DFT results

As5 Ga6 Sb1 (space group P3m1) by GFN1-xTB (tight binding) → elastic constant C44 23.54 GPa, Voigt-Reuss-Hill Poisson ratio ν_VRH 0.307, Vickers hardness H_V from an empirical formula 3.763 GPa, v_L (polycrystal) 4.199 km s⁻¹, transverse elastic wave velocity in the polycrystal 2.215 km s⁻¹, Θ_D (elastic) 252.4 K